[LAK on r²SCAN geometries] a-InGaZnO4 model prepared by cooling at 270 K/ps, Ga atom (with a share of the trapped electrons; neighbours O at 1.89, 1.93 and 1.98 Å; nearest metal Zn at 2.56 Å; 1.68 Å from the defect) at an O vacancy (charge 0; the missing O was bonded to 1 In, 1 Ga and 2 Zn; nearest metals Zn at 1.7 Å, Zn at 1.7 Å, Ga at 1.7 Å, In at 2.4 Å and In at 3.4 Å) (remark: such values missed their lab check; a learned potential made the glass; includes a lasting rearrangement of the glass): nuclear quadrupole coupling constant C_Q of ⁷¹Ga = 34.2 MHz, electric-field-gradient (EFG) asymmetry η = 0.31